First-principles data

Compound & Space group & System & Method & Remark & VBM depth below vacuum [eV] \\
\hline
Sn2PtS4Se2 & - & isolated sheet & GGA-PBE & - & 6.27 \\
SnPtS4 & - & isolated sheet & RPBE & - & 6.01 \\
In3Ga3S2Se4 & Cm & isolated sheet, 2 monolayers & rev-vdW-DF2 & - & 5.86 \\
ordered InSe0.5S0.5 & R3m & isolated sheet, 3 monolayers & HSE06@PBE & doubtful & 5.83 \\